DFT results

At the PBEsol level, the band of the O-H stretch of hydrogen-bonded OH bonded to Si (the lower in wavenumber of 2 such; one mode per cell) at the reacting site after the step Hf-O-H* + SiCl4 → Hf-O-SiCl3* + HCl (earlier: HfCl4 binds at O-H and loses Cl as HCl, then H2O replaces the grafted group's Cl with OH, releasing HCl (three times)) on α-cristobalite SiO2(101) with 4.9 single silanols per nm² (1.6 nm² cell) (remark: the product may have lower forms) shows an average bond length for the stretching mode of 1.002 Å. At the PBEsol level, the band of the Ge-Si stretch of SiH3 bonded to Ge (mixed with the motion of the slab's own bonds; one mode per cell) at the reacting site before the step SiH3* → SiH* + H2(g) (at two bonded surface atoms (Ge-SiH3 and Ge-H)) on otherwise hydrogen-terminated Si(110) surface (in-plane cell area of 1.3 nm²) shows an average bond length for the stretching mode of 2.391 Å.